We ran DFT (r2SCAN) on C2Cu2N2SSe in Pm, #6 (1:1 superlattice) and found that its mean electron mass is 1.74 electron masses.

When delafossite CuGaO2 in R-3m is calculated with DFT (r2SCAN), the mean electron mass is 0.49 electron masses.

When RbScSeS in Pc (2 + 2 superlattice) is calculated with DFT (PBEsol) (remark: doubtful), the mean electron mass is 0.75 electron masses.

We ran BLYP on GaReSi in P4/nmm, #129 (remark: doubtful: the gap is so narrow that the bands may be inverted) and found that its mean electron mass is 0.70 electron masses.